Simulation summary

[HSE06+SOC] HgGaSbTe (space group R3m), electrons: Seebeck coefficient at 600 K (doping 1e+18 per cm³) = -90 μV/K, Seebeck coefficient at 600 K (doping 1e+19 per cm³) = -78 μV/K
[r2SCAN+SOC] MgCd2S3 (space group Imm2), electrons: Seebeck coefficient at 600 K (doping 1e+18 per cm³) = -388 μV/K, Seebeck coefficient at 600 K (doping 1e+19 per cm³) = -200 μV/K, Seebeck coefficient at 600 K (doping 1e+20 per cm³) = -65 μV/K